Calculated properties

Q: What does r2SCAN give for Ca3Ni2Zn9 (space group Immm)?
A: The real part of the relative permittivity at 633 nm is -9.8 and the Im(ε) at 633 nm is 16.

Task: estimate the r2SCAN result for Sc4InC2Sb (space group P-6m2).
Answer: real part of the relative permittivity at 633 nm -1.8 and Im(ε) at 633 nm 13

Q: What does r2SCAN give for Mg3RhAu2 (space group P4/mmm)?
A: The real part of the relative permittivity at 633 nm is -18 and the Im(ε) at 633 nm is 13.

Task: estimate the r2SCAN result for WNiRh2 (space group Pmmn).
Answer: real part of the relative permittivity at 633 nm 12 and Im(ε) at 633 nm 39